r²SCAN gives Sr2Au15Sb2 in No. 166 a ρλ figure of merit along the worst transport axis of 28.8 ×10⁻¹⁶ Ω m².
r2SCAN+rVV10 gives Ni(IO3)2·4H2O in P21/c a magnetization of 0.11 T.
r²SCAN gives Na2LiOCl in P4/mmm a shortest Li–O distance of 1.84 Å, a shortest Na–O distance of 2.29 Å and a shortest Na–Cl distance of 2.94 Å.
r2SCAN+rVV10 gives C11H12N2O in No. 4 a K_0 of 13 GPa.
r2SCAN+rVV10 predicts that Zr3Se4 in No. 176 has a ⟨V_Bader⟩(Zr) of 14.6 Å3 and a ⟨V_Bader⟩(Se) of 30.0 Å3.
r²SCAN predicts that RuRh2Zn in No. 123 has a real part of the relative permittivity at 633 nm of -13 and an Im(ε) at 633 nm of 38.
r²SCAN gives NiIr2 in No. 164 a reflectivity (450 nm) of 71 %, a reflectivity (550 nm) of 72 %, a reflectivity (633 nm) of 76 % and a reflectivity (650 nm) of 77 %.
r2SCAN+U predicts that Ba2Cu2RhF12 in P-1 has a Ba 5p electron count per atom (filled states) of 6.0, an occupied Ba 5p band center relative to the valence band maximum of -9.83 eV, a Cu 3d electron count per atom (filled states) of 9.1, an occupied Cu 3d band center relative to the valence band maximum of -2.90 eV, a Rh 4d electron count per atom (filled states) of 6.7 and an occupied Rh 4d band center relative to the valence band maximum of -3.07 eV.
r²SCAN gives ScPd8Sn2 in No. 71 a bare plasma frequency ω_pl of 4.55 eV, a Fermi velocity v_F (rms) of 6.29 ×10⁵ m/s, an electrical resistivity times electron MFP of 16.1 ×10⁻¹⁶ Ω m², a ħω_p,min of 3.84 eV, a maximum plasma energy ħω_p of 5.60 eV and a resistivity scaling figure of merit ρλ for the best axis of 10.5 ×10⁻¹⁶ Ω m².
r2SCAN+rVV10 gives BaPtAuBiSb in No. 11 a heat of formation of -0.74 eV per atom.
r2SCAN+U+rVV10 predicts that AgCu2CoF8 in No. 5 has a shortest Cu–F distance of 1.87 Å, a shortest Co–F distance of 2.01 Å and a shortest Ag–F distance of 2.05 Å.
r2SCAN+U+rVV10 gives MoH2Br6 in P-1 a cell volume per atom of 25.9 Å3/atom.
r²SCAN predicts that Zr6Zn23Si in No. 225 has a bare plasma frequency ω_pl of 1.96 eV, a Fermi velocity v_F (rms) of 3.08 ×10⁵ m/s and an electrical resistivity times electron MFP of 44.1 ×10⁻¹⁶ Ω m².
r2SCAN+U shifted to the HSE06 gap gives Mo(S2O5)(SO4) in No. 9 a theoretical excess of the optical onset over the energy gap of 0.47 eV, an energy at which direct absorption first reaches 10 per micrometre of 3.16 eV, a direct optical absorption coefficient α at λ = 589 nm of 0.00 per μm and a theoretical maximum power conversion efficiency of a 0.5 μm thick solar cell from direct absorption of 10.3 %.
r²SCAN predicts that SrPdZnSi2 in No. 119 has a real part of the relative permittivity at 633 nm of 3.9 and an Im(ε) at 633 nm of 9.2.
r2SCAN+rVV10 predicts that CsInP2Se7 in No. 5 has a shortest P–Se distance of 2.18 Å, a shortest In–Se distance of 2.73 Å and a shortest Cs–Se distance of 3.63 Å.